First-principles data

intermetallic SrAuBi (P6_3/mmc, no. 194) | PBE | E_form -0.74 eV/atom
ScGaInAlO6 (Cm), +1.6% uniaxial strain along [010] | PET-MAD-S 1.6 (machine-learned potential) | average volume per atom 11.9 Å^3/atom
Mg3ZnSi2O8 (R-3m, no. 166) | PBE | m_e* 0.35 m0
tungsten molybdenum carbide (WMo4C5) (Amm2, no. 38), biaxially strained by -0.8% in the (001) plane | MACE-MPA-0 (machine-learned potential) | E_strained − E_unstrained 3.100 meV atom⁻¹ | average in-plane stress (σ_xx + σ_yy)/2 (tensile > 0) -6.069 GPa
NbW3S2Se6 (Cm, no. 8) | PBE+D3(BJ) | distance from sulfur to the closest atom in its first coordination shell 2.412 Å | d_max from S to its first coordination shell 2.453 Å
wurtzite SiGe (P63mc), -2.4% uniaxial strain along [11-20] | LDA | E_strained − E_unstrained 6.374 meV atom⁻¹ | uniaxial stress (tension positive) -4.192 GPa
intermetallic Fe4Co3Ni (Im-3m, no. 229), under uniaxial strain of -2% in the [111] direction | PBE | magnetization M 2.10 μB per atom
TaSi3C4 (P3m1), +3% uniaxial strain along [11-20], other dimensions held | GFN1-xTB (tight binding) | density of states within about 0.4 eV of the Fermi energy 0.262 states/eV per atom
SnGeBi2Te5 (R3m, no. 160), shear strain of +3% between the [1-100] and [0001] directions | rev-vdW-DF2 | E_strained − E_unstrained 0.599 meV atom⁻¹ | shear component of the stress tensor 0.108 GPa
Zn5S3Se2 (I-4m2, no. 119) | LDA | calculated smallest valence-to-conduction band gap at the same k-point 1.418 eV
BiAs (R3m) | PET-OMat-S (machine-learned potential) | average volume per atom 28.9 Å^3/atom
intermetallic FePt2Ni (P4/mmm, no. 123), biaxially strained by +2% in the (110) plane | PBEsol | average volume per atom 13.5 Å^3/atom
Mn2GeMoO7 (Cm), -1% biaxial strain in the (001) plane | PBEsol | d_max from Ge to its first coordination shell 1.784 Å | out-of-plane strain normal to (001) 1.070 %
Nb4SiSe4, sheet, with the lattice vectors of Nb4SiTe4 | WC | WF 5.28 eV
TiCoGa5 (P4/mmm), -2% uniaxial strain along [001] | PBE | calculated E_gap 0.00 eV
intermetallic PdAu (Pm-3m, no. 221) | AM05 | average volume per atom 15.7 Å^3/atom